RPBE//rev-vdW-DF2 predicts that AlH(N(CH3)3)* dissociation to Al(N(CH3)3)* and H* on the Mo(110) surface (remark: this method puts whole depositions too far uphill) has a surface reaction energy ΔE, each adsorbate in its own cell of -0.21 eV.